According to DFT-LDA, Mg4SSe2Te [Pmm2] (at 2 GPa) has a volume of 25.5 A^3/atom.